[r2SCAN on HSE06 geometries] AlN, Hf–H complex (Hf_Al–H_i), charge +1, spin 1/2, about Cs symmetry, nucleus: Al with 4 N at 1.88 to 1.90 Å, 4.06 Å from the atom with the most spin (remark: this charge is never the stable one; the isotropic part lacks core polarization): isotropic ²⁷Al HFCC = 21.4 MHz, axial part b of the aluminum-27 hyperfine interaction (A∥ = A_iso + 2b) = 2.24 MHz